| Crystal | Space group | System | Theory | Calculated Eg [eV] |
|---|---|---|---|---|
| monoclinic LaVI₅O₁₆ | #14 | structure relaxed at the r²SCAN level | PBE0 | 4.39 |